Simulation summary

With r²SCAN+rVV10, we obtain for an individual Cu ad-atom on Cu(100) whose topmost layer has one in four atoms replaced by Ge (remark: the added element's arrangement is assumed) a minimum adatom–Cu distance at the TS of the lowest-barrier hop of 2.28 Å, a h<sub>TS</sub> of the easiest hop (zero at the clean surface's outermost atom) of 1.68 Å, a net Bader charge at the saddle point of the lowest-energy hopping path of 0.06 e and an absolute Hirshfeld spin moment of the adatom at the saddle point of the easiest hop of 0.00 μ_B.